| compound | method | final-state energy relative to the initial state of the hop [eV] | diffusion barrier [eV] |
|---|---|---|---|
| O-Si(IV)-O hopping route for carbon at the Si(001)/SiO2 boundary strained to -2.5% (structure A, around site #31, 161° and 148° Si-O-Si angles) | HSE06 (CP2K, on a learned potential's structure) | -0.824 | 1.83 |